Computed values

GGA-PBEsol predicts that Ir3SrTi2 (P4/mmm, no. 123) has a lowest zone-center optical phonon frequency (negative if imaginary) of 63.67 cm^-1.
GGA-PBEsol gives Li2LuO6Br (R-3) (at 8 GPa) a lowest zone-center optical phonon frequency (negative if imaginary) of 143.7 cm^-1, an average ε_∞ of 4.539, an orientationally averaged refractive index in the long-wavelength limit of 2.131 and a linear birefringence (e-ray index minus o-ray index) of 0.070.
DFT-LDA predicts that Pb3Se4Sn (R-3m, no. 166) has a lowest zone-center optical phonon frequency (negative if imaginary) of 31.11 cm^-1.
HSE gives iron disilicide (P4/mmm, no. 123) (ε_biax = -2.4% in the (001) plane, all other strains zero) a lowest zone-center optical phonon frequency (negative if imaginary) of 246.0 cm^-1.